Computed values

1. (010) P3 Tc1 surface (Pnma, No. 62), 7.7 Å thick: LDA (remark: doubtful: it includes the strain energy of another functional's geometry) surface energy 1.9 J/m²
2. (010) Al2 Au6 Cu1 surface (Fmmm, No. 69), 11.2 Å thick: r²SCAN surface energy 0.8 J/m²